DFT results

When a Cd atom occupying a Sn lattice site (CdSn) in rutile O2Sn (charge -1, spin 1/2, about C2h symmetry, nucleus: Sn with 6 O at 2.04 to 2.07 Å, 2.04 Å from the atom with the most spin, mean of 2 alike) is calculated with DD-PBE0 on HSE06 geometries (remark: the isotropic part lacks core polarization), the isotropic ¹¹⁹Sn hyperfine coupling a is 147 MHz and the axial ¹¹⁹Sn hyperfine coupling b (A∥ = a + 2b) is -2.34 MHz.